- *CH3CH → *CH2CH + *H over Rh(100): harmonic transition-state theory on RPBE//rev-vdW-DF2 log10(k1/s⁻¹), forward step, T = 200 °C 6.9, log10(k1/s⁻¹), forward step, T = 300 °C 7.9, log10(k1/s⁻¹), forward step, T = 400 °C 8.6, log10 kb (s⁻¹ per site, unit coverages) at 300 °C 6.7